Calculated properties

Li4Cr5Sn3O16 (space group Cm, #8) by PBE+U → heat of formation -2.2 eV atom⁻¹
RuCoAl2 (space group Fm-3m, #225) by DFT (PBEsol) → heat of formation -0.6 eV atom⁻¹
Hf2Si3C3Sn2 (space group R3m) by DFT-LDA → heat of formation 0.4 eV atom⁻¹
CdHgSeTe (space group R3m, #160) by revTPSS (remark: doubtful: it includes the strain energy of another functional's geometry) → heat of formation -0.3 eV atom⁻¹
SnZn2Se2Te (space group P3m1) by rev-vdW-DF2 → heat of formation -0.4 eV atom⁻¹
TlGaSeTe (space group R3m, #160) by r²SCAN+D3(BJ) (remark: doubtful: it includes the strain energy of another functional's geometry) → heat of formation -0.3 eV atom⁻¹
AuCu2Br3 (space group P3m1, #156) by PET-OMAD-S (machine-learned potential) → heat of formation -0.2 eV atom⁻¹
Fe4N (space group Pm-3m) by r2SCAN meta-GGA (remark: doubtful: it includes the strain energy of another functional's geometry) → heat of formation 0.0 eV atom⁻¹; vs measured: formation enthalpy = -2.6 kcal/mol (298 K)
LaLu2SbO6 (space group R32, #155) by AM05 (remark: doubtful: it includes the strain energy of another functional's geometry) → heat of formation -2.8 eV atom⁻¹
Ni4AgCuIn2 (space group Pm, #6) by DFT (PBE) → heat of formation 0.0 eV atom⁻¹
LiPtInGa (space group F-43m, #216) by DFT-LDA → heat of formation -0.6 eV atom⁻¹
olivine LiFeAsO4 by PBE+U → heat of formation -1.9 eV atom⁻¹
CdInGaSe4 (space group P222) by r²SCAN+rVV10 (remark: doubtful: it includes the strain energy of another functional's geometry) → heat of formation -0.7 eV atom⁻¹
CuSnO2 (space group P4mm) by MACE-MPA-0 (machine-learned potential) (remark: doubtful: it includes the strain energy of another functional's geometry) → heat of formation -0.9 eV atom⁻¹
SnSe2O6 (space group Pa-3) by optB86b-vdW (remark: doubtful: it includes the strain energy of another functional's geometry) → heat of formation -1.2 eV atom⁻¹
α-AlHO2 by DFT (PBEsol) (remark: doubtful: it includes the strain energy of another functional's geometry) → heat of formation -2.4 eV atom⁻¹; vs measured: formation enthalpy = -238.4 kcal/mol (diaspore)
CsCuH4SO5 (space group Cm, #8) by PBEsol+D3(BJ) (remark: doubtful: it includes the strain energy of another functional's geometry) → heat of formation -1.2 eV atom⁻¹
GeSb2STe3 (space group R3m, #160) by DFT-LDA → heat of formation -0.1 eV atom⁻¹
Ag2ZnSiH8 (space group P3m1, #156) by PBE+D3(BJ) → heat of formation 0.4 eV atom⁻¹
In2AlP3 (space group P-3m1, #164), ordering with P3m1 symmetry, 17% of pairs unlike by DFT (PBE) → heat of formation -0.1 eV atom⁻¹
Al5PAs4 (space group R3m, #160) by revTPSS → heat of formation -0.5 eV atom⁻¹
ZrV5CN5 (space group P3m1, #156) by r2SCAN meta-GGA → heat of formation -1.1 eV atom⁻¹
In4TeSe2S (space group P3m1, #156) by DFT-LDA (remark: doubtful: it includes the strain energy of another functional's geometry) → heat of formation -0.4 eV atom⁻¹
33R-SiC (space group R3m, #160) by WC → heat of formation -0.3 eV atom⁻¹; vs measured: SiC (β, cubic, F-43m): formation enthalpy = -65.3 kJ/mol (298 K)